Calculated properties

OFR2 predicts that Zr₄Bi₃AsSe₄ (Cm) (remark: doubtful: it includes the strain energy of another functional's geometry) has a ΔE_mix vs. Immm ZrAsSe and Immm ZrBiSe of 7.969 meV/atom.